First-principles data

At the LAK + a wind-force scattering model level, a single Pt self-diffusion hop by the vacancy mechanism in trigonal Pt2Al3 in P-3m1 (2.98 Å hop along (0.33, 0.67, -0.33) in fractional coordinates) (remark: the same calculation in r2SCAN missed its lab check; its sign is often wrong in transition metals) shows a wind effective charge–resistivity product K for current along the hop direction (negative if the atom is pushed with the electrons) of -458 μΩ cm.